Simulation summary

| Compound | Space group | Case | Theory | Remark | E_f − E_f,min for Re sites, Ru-rich limit bounded by zero native defect formation energy [eV] | E_f − E_f,min for Re sites, Al-rich limit bounded by zero native defect formation energy [eV] | Relative formation energy of Re (most stable site = 0) at chemical potentials midway between the two limits [eV] |
|---|---|---|---|---|---|---|---|
| Al1 Ru1 | Pm-3m | Re-for-Ru substitution (Re_Ru) | PBEsol | not checked against measurements; it's magnetic in only some functionals | 2.50 | 0.22 | 1.36 |